First-principles data

| Crystal | Case | Theory | Remark | Result |
|---|---|---|---|---|
| α-cristobalite SiO2(101) with 4.9 single silanols per nm² | reaction O-SiH2I* + NH3 → O-SiH2(NH2)* + HI (co-reactant's ligand exchange; following O-H* + SiH2I2 → O-SiH2I* + HI; the grafted Si is bonded to one O of the surface), 1.63 nm² cell | HSE06-D3(BJ)//r2SCAN+rVV10 | r2SCAN+rVV10 missed its lab check on barriers; a lower path may exist; the saddle covers only part of the step | activation energy from the adsorbed state 0.59 eV; E_TS relative to separated reactants -0.11 eV; ΔE‡_rev (referenced to an intermediate) 0.54 eV; max(E_j − E_i) over all states i and later states j of the reaction path, including the desorbed state 0.83 eV |
| InGaZnO₄ in the amorphous phase | O atom (bonded to 2 In, 1 Ga and 1 Zn; 3.91 Å from the defect) at an O vacancy holding one H (charge +1; as H on metal; the missing O was bonded to 1 In, 1 Ga and 1 Zn; nearest metals In at 1.9 Å, Ga at 2.3 Å, Zn at 2.4 Å, In at 2.8 Å and In at 3.4 Å) | r2SCAN | such values missed their lab check; a learned potential made the glass | ¹⁷O QCC (C_Q) 2.71 MHz; EFG asymmetry parameter η 0.52 |
| baddeleyite-type hafnium dioxide | molybdenum-on-hafnium substitution (Mo_Hf), charge -3, spin 1/2, about C1 symmetry, nucleus: Mo with 5 O at 2.04 to 2.27 Å and 1 Hf at 2.74 Å, part of the defect and with the most spin | HSE06 | this charge is never the stable one | net spin within the atom's Voronoi cell 1.001 electrons; local s-channel spin population (PAW-sphere projection) 0.003 electrons; p-orbital spin population in the atom's PAW sphere -0.003 electrons; N_d↑ − N_d↓ in the atom's PAW sphere 0.874 electrons |
| RuO(C₆H₆)* → RuO* + C₆H₆* on Ru(101̄1) | - | harmonic transition-state theory on optB88-vdW//rev-vdW-DF2 | the same calculation in rev-vdW-DF2 missed its lab check on barriers; close to its periodic image, so may depend on the cell's size | decadic logarithm of the forward rate coefficient in s⁻¹ at 200 °C 10.9; decadic logarithm of the forward rate coefficient in s⁻¹ at 300 °C 11.1; decadic logarithm of the forward rate coefficient in s⁻¹ at 400 °C 11.3; lg(k_rev/s⁻¹) at 300 °C, site-normalised, unit coverages 9.2 |